compound  space group  system  theory  remark  result
Al(CH$_3$)$_2$ClI/θ-CuAl$_2$(001) (Al-terminated)  -  -  rev-vdW-DF2  -  adsorbate net charge from Bader charge analysis -0.87 e; change in work function due to adsorption of one adsorbate per 1.46 nm² 0.19 eV; upper end of the adsorbate's harmonic vibrational spectrum 3016 1/cm
bare monoclinic ZrO$_2$(-111) substrate  -  ordered monolayer of the alcohol C18H38O (R-OH → RO* + H*, R = octadecyl, H* on a surface anion), 4.51 molecules per nm², 2 per cell  rev-vdW-DF2  this kind of calculation missed its lab check; protons moved, so the layer isn't quite the equation's product  coating thickness t (highest atom of the surface before coating to highest atom of the monolayer, H ignored) 18.5 angstrom
gas-phase reaction CH3CHNH → CH2CHNH + H  -  -  RPBE//PBE0-D3(BJ)  not checked against measurements  enthalpy of reaction at 298 K 355.4 kJ mol⁻¹
dissociation of adsorbed Ti(NH$_3$)I$_2$ into adsorbed Ti(NH$_3$)I and I on the N/Ti-terminated TiN(100) surface  -  -  harmonic transition-state theory on r2SCAN+rVV10//rev-vdW-DF2  the same calculation in rev-vdW-DF2 missed its lab check on barriers  log10 k$_{fwd}$ (s⁻¹) at 200 °C 5.0; log10 k$_{fwd}$ (s⁻¹) at 300 °C 6.5; log10 k$_{fwd}$ (s⁻¹) at 400 °C 7.6
GeSi3  P-4m2  Ti on Ge's site, an ordered alloy  DD-RSH-CAM  this method missed its lab check  only stable charge state 0.00 e
underdense amorphous InGaZnO$_4$ of density 5.24 g/cm³  -  O atom (bonded to 2 In and 3 Zn; to 2 In and 2 Zn without the defect; 3.80 Å from the defect) at an O vacancy (charge +2; the missing O was bonded to 1 In, 1 Ga and 2 Zn; nearest metals In at 2.3 Å, Zn at 2.4 Å, Zn at 2.5 Å, Ga at 2.8 Å and Zn at 3.4 Å)  r²SCAN  such values missed their lab check; a learned potential made the glass  ¹⁷O quadrupolar coupling constant C_Q -1.71 MHz; quadrupole asymmetry parameter η 0.76
a-HfO$_2$ with a surface OH coverage of 6.7 per nm²  -  MoO2Cl2 adsorbed on a full inhibitor layer of acetylacetone (enol) (bound by Hacac + OH* → C5H7O2* + H2O; 3.3 per nm²), less one molecule per cell,, 1.19 nm² cell  r2SCAN+rVV10  not checked against measurements; includes a rearrangement of the surface; one patch of a glass that a learned potential made  E$_{ads}$ of the molecule (negative = bound) -1.27 eV
clean Si(111)-2×2 with adatoms  -  band of the Si-P stretch of PH2 bonded to Si (mixed with the motion of the slab's own bonds; one mode per cell) at the reacting site after the step PH3(g) → PH2* + H* (at an adatom and the nearest rest atom (bare Si and bare Si)), 1.5 nm² cell  r2SCAN+rVV10  not checked against measurements; this method's intensities are noisy on Si and Ge, and weak ones by twofold or more; the product may have lower forms  infrared intensity per cell for polarization perpendicular to the surface 1.4 km/mol